GGA-PBEsol gives rhombohedral YSr2 [R-3m] (lattice fixed to that of Sr2Ca) (remark: doubtful) a resistivity from phonons at 300 K (in the basal plane) of 195.2 μΩ cm, a resistivity from phonons at 300 K (along c) of 160.8 μΩ cm, an electron-phonon coupling constant λ of 0.563 and an electrons' mean free path at 300 K of 1.474 nm. r2SCAN+SOC gives monoclinic Li4Au4Y3Ca [Cm] a calculated band gap of 0.00 eV. GGA-PBEsol gives Zn2ZrO4 [Fd-3m] a shear modulus (Hill average) of 43.55 GPa, a Young's modulus (Hill average) of 120.3 GPa, an elastic constant C11 of 197.9 GPa, an elastic constant C12 of 153.2 GPa and an elastic constant C44 of 67.97 GPa. GGA-PBEsol predicts that MgCd3Se4 [R3m] has a volume of 27.6 Å³ per atom. RPA@r2SCAN gives rhombohedral RhMo [R-3m] a formation energy of -0.02 eV per atom. GGA-PBEsol gives rhombohedral ZrNbCN [R3m] a formation energy of -1.21 eV per atom. GGA-PBEsol predicts that hexagonal ordered W0.2Mo0.8C [P-6m2] has a lowest optical phonon at the zone centre (negative if imaginary) of 114.1 cm⁻¹, a resistivity from phonons at 300 K (in the basal plane) of 7.706 μΩ cm, a resistivity from phonons at 300 K (along c) of 10.13 μΩ cm, an electron-phonon coupling constant λ of 0.169 and an electrons' mean free path at 300 K of 23.06 nm. GGA-PBEsol gives monoclinic HgPbSeTe [Cm] an elastic Debye temperature of 117.5 K. r²SCAN predicts that cubic Sc2C [Fd-3m] has a density of 3.178 g/cm³, a mean distance to the nearest neighbour of 2.293 Å, a lattice constant a of 9.481 Å and a mean distance from the Sc site to its 3 nearest neighbours of 2.293 Å. SCAN gives monoclinic Sn2TeSe2S4 [C2] (remark: doubtful: it includes the strain energy of another functional's geometry) a formation energy of -0.28 eV per atom. GGA-PBEsol gives hexagonal Cu3Ni2Zn [P6/mmm] (remark: without LO-TO splitting) a highest zone-center phonon of 407 cm⁻¹. r2SCAN+rVV10 gives tetragonal AlMn2Ge [I4mm] (uniaxially strained by -1% along [110]) (remark: doubtful: the average over energy may be far from the value at the Fermi level itself, and can even change the other way) a density of states within about 0.2 eV of the Fermi level of 0.577 states/eV per atom. HSEsol predicts that monoclinic SbTe5 [P2/m] (+1% isotropic strain within the (001) plane) has an energy relative to the unstrained cell of 0.619 meV/atom and a mean in-plane stress, positive in tension of 0.350 GPa. PET-OMAD-S (machine-learned potential) gives tetragonal HfCu2MgTe4 [I-42m] a volume of 29.2 Å³ per atom. GGA-PBEsol gives tetragonal Co4Ni [I4/m] a density of states within about 0.4 eV of the Fermi level of 1.109 states/eV per atom, a spin polarisation near the Fermi level of -59.82 %, a highest zone-centre vibration of the computed cell of 270.0 cm⁻¹ and a largest spin moment on one atom of 1.661 μB. r²SCAN gives tetragonal InAuBa2O4 [P4/mmm] an onset of strong absorption (10 per μm) of 3.674 eV, a reflectance at 589 nm of 15.15 %, a refractive index at 589 nm of 2.275, an extinction coefficient at 589 nm of 0.000, a refractive index at 193 nm of 1.889 and an extinction coefficient at 193 nm of 0.971.